Compound  Space group  System  Functional  Theoretical band gap [eV]
tetragonal RuNiAl2 intermetallic  P4/mmm  under uniaxial strain of +3.6% in the [001] direction  LAK  0.00